ωB97M-V/C-PCM//B3LYP-D4 run on the aqueous cleavage of the Ge-O bond of GeH(SiH3)2-OH (a cluster model of SiGe) by H2O2 (keeping its O-O bond), 3 further explicit waters, etchant at 1 mol/L, an alternative to the lowest path found, associative path (remark: this method missed its lab check) finished: free energy of activation ΔG_act (25 °C, max. rise from reactants or any prior minimum) = 99.5 kJ mol⁻¹